Simulation summary

Task: estimate the PBEsol on HSE06 bands with spin–orbit coupling result for ZnSe ((110) in-plane biaxial strain of +2%).
Answer: directionally averaged electron mobility at 300 K 742.1 cm²/(V s), average electron mobility in the strained plane at 300 K 752.2 cm²/(V s), electron mobility perpendicular to the strained plane at 300 K 722.0 cm²/(V s), μh (300 K, directional average) 98.29 cm²/(V s), μh (strain-plane average, 300 K) 55.95 cm²/(V s) and 300 K hole mobility in the direction normal to the strained plane 183.0 cm²/(V s)
When ZnSe (F-43m) is measured, the hole mobility is 28 cm²/(V s) (300 K, undoped). When unstrained ZnSe (zincblende, F-43m) is measured, the electron mobility is 530 cm²/(V s) (298 K).

Q: What does PBEsol on HSE06 bands with spin–orbit coupling give for GaSb?
A: The directionally averaged electron mobility at 300 K is 35280 cm²/(V s), the average electron mobility in the strained plane at 300 K is 35280 cm²/(V s), the electron mobility perpendicular to the strained plane at 300 K is 35280 cm²/(V s), the μh (300 K, directional average) is 924.7 cm²/(V s), the μh (strain-plane average, 300 K) is 924.7 cm²/(V s) and the 300 K hole mobility in the direction normal to the strained plane is 924.7 cm²/(V s).
Measurements on GaSb (F-43m) find an electron mobility of 4000 cm²/(V s) (sphalerite, 298 K) and a hole mobility of 850 cm²/(V s) (cubic, 300 K).

Task: estimate the PBEsol on HSE06 bands with spin–orbit coupling result for H2CdO2 (P-3m1) (-1% biaxial strain in the (0001) plane).
Answer: directionally averaged electron mobility at 300 K 121.7 cm²/(V s), average electron mobility in the strained plane at 300 K 137.6 cm²/(V s) and electron mobility perpendicular to the strained plane at 300 K 89.81 cm²/(V s)

Task: estimate the PBEsol on HSE06 bands with spin–orbit coupling result for InP (at a pressure of 2 GPa).
Answer: directionally averaged electron mobility at 300 K 3402 cm²/(V s) and μh (300 K, directional average) 184.7 cm²/(V s)
When InP (F-43m) at ambient pressure is measured, the hole mobility is 150 cm²/(V s) (low-field). When InP (cubic, -43m, F-43m) is measured, the electron mobility is 4600 cm²/(V s) (300 K, undoped).